Computed values

Compound; Space group; Case; Theory; Remark; Result
YAG (Y3Al5O12); Ia-3d, #230; (110)-oriented surface, terminated by half a plane of Al, with O beneath, from the bulk band edges; r2SCAN; -; electron affinity χ 2.02 eV
zircon (ZrSiO4); -; substitutional fluorine on the oxygen site; HSE06; -; "metastable donor level (+1/0) above Ev 5.78 eV; metastable donor level (+1/0) below Ec 0.68 eV"
Nd(ClO4)3; P63/m; (10-10) surface, ending in half a plane of O over half a plane of O and Cl; r2SCAN; -; surface formation energy 0.16 J m⁻²
TiVO3; R-3, #148; (0001)-oriented surface, V-terminated, with 3 O beneath; r2SCAN+U; -; Δz of surface V (positive away from the slab center) -0.46 Å
Co0.5Mn0.5Sn2; I4/mcm, #140; random solid solution; r2SCAN; -; "alloy mixing energy E_mix 7.1 meV atom⁻¹; solid-solution interaction parameter W 0.085 eV per shared site; mass per unit volume 8.28 g/cm3; (V − V_Vegard)/V_Vegard 0.5 %"
ordered W0.5Mo0.5S2; Amm2, #38; antisite molybdenum on the tungsten sublattice, optimal growth conditions for forming the defect; r2SCAN+rVV10 with HSE06 band edges; -; E_f(q = 0, EF = E_VBM) -0.03 eV
DyAuAl; Pnma; (101) surface, ending in Dy2Au over Al; r2SCAN; -; surface formation energy 1.20 J m⁻²
TiSnS3; Pnma, #62; (101)-oriented surface, Sn-terminated, with S and S beneath; r2SCAN+rVV10; -; "depth of empty surface states below the conduction band minimum 0.13 eV; tensile surface stress τ averaged over in-plane directions 0.1 N/m"
MgZr3PdPt2In2; Amm2, #38; (131)-oriented surface, terminated by 0.5 Pd (out of PdIn), with 2 Pt beneath; r2SCAN; -; E_vac − EF 4.03 eV
beta-Si3N4; -; carbon-magnesium pair (C_N–Mg_Si); HSE06; "C_N–Mg_Si(+3) can rearrange into a lower defect; C_N–Mg_Si can rearrange into a lower defect; shallow levels aren't counted"; highest stable q 3 e
GeS2; P4_2/nmc, #137; antisite germanium on the sulfur sublattice; r2SCAN+rVV10 with HSE06 band edges; further charges may be stable; "transition level (0/-2) above Ev 2.26 eV; transition level (0/-2) below Ec 0.00 eV"
tetragonal CdP2; -; (101)-oriented surface, CdP-terminated, with P beneath, from the bulk band edges; r2SCAN; -; electron affinity χ 3.64 eV